Calculated properties

Q: What does r2SCAN+rVV10 give for the reaction O-Ga(NMe2)2* + H2O → O-Ga(NMe2)(OH)* + HNMe2 (co-reactant's ligand exchange; following O-H* + Ga(NMe2)3 → O-Ga(NMe2)2* + HNMe2; the grafted Ga is bonded to one O and one OH of the surface) on hydroxylated wurtzite ZnO(0001) with 5.6 bridging OH/nm² (1.08 nm² supercell) (remark: the polar slab has an unscreened field)?
A: The d(Ga-O) of the new bond, product is 1.81 Å.